First-principles data

Task: estimate the r2SCAN result for rhombohedral calcium zirconate (CaZrO3) [#161].
Answer: density 4.50 g/cm³, energy above competing phases 12 meV/atom and cohesive energy 6.84 eV/atom
Experimentally, CaZrO3 (perovskite type, Pnma) has a density of 4.621 g/cm³ (X-ray cell volume).

Q: What does r2SCAN+rVV10 give for Rb2TcBr6 [Fm-3m]?
A: The density is 4.41 g/cm³, the energy above competing phases is -117 meV/atom and the cohesive energy is 3.22 eV/atom.

Task: estimate the rev-vdW-DF2 result for tetragonal HfCu [#129].
Answer: density 12.06 g/cm³, energy above competing phases 9 meV/atom and states at Fermi level 0.55 per eV per atom

Task: estimate the r2SCAN result for hexagonal LuBeGe [#187].
Answer: density 8.45 g/cm³, energy above competing phases -77 meV/atom, cohesive energy 4.69 eV/atom and states at Fermi level 0.32 per eV per atom